Crystal	System	Method	Remark	Result
1L-MoSSe (S side down) supported on As (0001)	-	r2SCAN+rVV10	-	unrelaxed work of separation 0.278 J/m²; spacing 3.318 Å; work function of the contact 4.359 eV; change of vacuum level on adding the sheet -0.461 eV
film of Ta2Ni on AlGaN2 (10-10)	-	r2SCAN with HSE06 band edges	this method failed its lab check	electron barrier 2.24 eV; hole barrier 1.94 eV
Ta2C (01−12)–In (101) interface	-	r2SCAN+rVV10	-	work of separation 2.86 J/m²; work of adhesion (at most twice the metal's surface energy) 1.03 J/m²; contact angle 0 degrees; spacing 1.84 Å
bilayer with In2Se3-oct on top of TeO2	-	r2SCAN+rVV10 with HSE06 band edges	-	electron barrier from the lower sheet into the upper -2.430 eV
film of NiAl on Si (110)	-	r2SCAN	-	interface energy 0.96 J/m²
film of NiSi2 on GaAs (110)	-	r2SCAN with HSE06 band edges	this method failed a lab check: a barrier's change between two contacts on one III–V crystal; this method failed a lab check: a barrier's change between two nitrides or other such compounds on Si or Ge	electron barrier 0.57 eV; hole barrier 0.66 eV
In0.875Ga0.125As0.4375Sb0.5625/AlGaSb (93.75% Al) heterojunction, coherently strained to (001)-oriented InAs0.5Sb0.5	-	HSE06 with spin–orbit coupling	a layer has next to no gap	electron barrier from the first layer into the second 1.035 eV; hole barrier from the first layer into the second 0.147 eV; calculated first layer's gap 0.030 eV; calculated second layer's gap 1.211 eV
Ti5Si3 (10-10)/Ca2SiO4 (010) interface	-	r2SCAN+rVV10 with HSE06 band edges	this method failed a lab check: a barrier's change between two metals on one substrate	electron barrier 0.69 eV; hole barrier 5.24 eV
SrMg2Sb2 (0001)/Y2SiO5 (11-1) interface	-	r2SCAN+rVV10	-	work of separation 1.14 J/m²; shortest distance across 1.97 Å; interface dipole 1.56 eV
P4/mmm PdHg(110) on I-42d CuGaSe2(103)	-	r2SCAN+rVV10	this method failed a lab check: work of separation	work of separation 1.05 J/m²
In substituting for Si at the NiSi(100)/Si(111) interface	1.3×10¹⁴ per cm²	HSE06	the contact is strongly strained; the reference site may not be converged; an idealized interface; the same calculation in r2SCAN failed its lab check	segregation energy (from the interior of Si) -1.45 eV; segregation energy (from the interior of NiSi) -0.80 eV; partition energy (inside NiSi less inside Si) -0.65 eV
Tl (0001)/BaS (100) interface	-	r2SCAN+rVV10	this method failed a lab check: work of separation	work of separation 0.49 J/m²
OsY on top of amorphous Al2O3	-	r2SCAN	a learned potential made the glass; this method failed a lab check: effective work function on HfO₂	effective work function 3.345 eV
LaMg2 (100)/Cu2ZnSiTe4 (001) interface	-	r2SCAN+rVV10	this method failed a lab check: work of separation	work of separation 1.97 J/m²
amorphous-SiO2/mostly crystalline HfO2 interface with an oxide layer of Nb and Ta in a 50:50 ratio	-	r2SCAN with HSE06's opening	a learned potential made the glass	calculated slab gap 4.347 eV
Ag3Sn on GaN(0001)	-	r2SCAN	-	interface energy 1.42 J/m²